Simulation summary

| compound | space group | case | theory | remark | result |
|---|---|---|---|---|---|
| Co₅FeGa₄ | P4/mmm | - | HSE | - | density of states within about 0.2 eV of the Fermi energy 0.299 states/eV per atom; spin polarization near the Fermi level -3.19 %; maximum atom-resolved spin moment 3.245 Bohr magnetons |
| AuInPd | R3̄m | - | GGA-PBEsol | - | density of states within about 0.2 eV of the Fermi energy 0.410 states/eV per atom |
| Nb₂S₄Se₂W | Cm | free-standing 2D crystal, number of layers: 1 | rVV10 | - | density of states within about 0.2 eV of the Fermi energy 0.716 states/eV per atom |
| Al₂BaPt₂ | I4/mmm | (100) slab, 8.5 Å thick | WC | doubtful | density of states within about 0.2 eV of the Fermi energy 0.490 states/eV per atom |
| FeGa₂Y₈ | C2/m | (110) slab, 14.3 Å thick | HSEsol | - | density of states within about 0.2 eV of the Fermi energy 0.767 states/eV per atom |
| As₂Rh₂Sr | I4/mmm | (100) slab, 6.0 Å thick | HSE | - | density of states within about 0.2 eV of the Fermi energy 0.489 states/eV per atom |
| CuFePd₃ | Cmcm | (001) slab, 3.9 Å thick | GGA-PBEsol | - | density of states within about 0.2 eV of the Fermi energy 0.926 states/eV per atom; spin polarization near the Fermi level -58.60 %; maximum atom-resolved spin moment 3.321 Bohr magnetons |
| CuGaHf₂ | Fm3̄m | - | r²SCAN | - | density of states within about 0.2 eV of the Fermi energy 0.307 states/eV per atom; Fermi-surface average of vF 3.360 10⁵ m/s |
| Cs2TaBr6 | Fm-3m | (110) surface, 7.5 Å film | r2SCAN+SOC | - | density of states within about 0.2 eV of the Fermi energy 1.083 states/eV per atom |
| As₂F₂OSr₂Ti₂ | I4/mmm | (100) slab, 6.0 Å thick | LDA | - | density of states within about 0.2 eV of the Fermi energy 0.678 states/eV per atom |
| BiSn₂Zn | R3m | - | HSE | - | density of states within about 0.2 eV of the Fermi energy 0.357 states/eV per atom; Fermi-surface average of vF 9.955 10⁵ m/s |
| Co2AgCu2Al5 | Cm | (010) surface, 4.0 Å film | HSE12s | - | density of states within about 0.2 eV of the Fermi energy 0.427 states/eV per atom |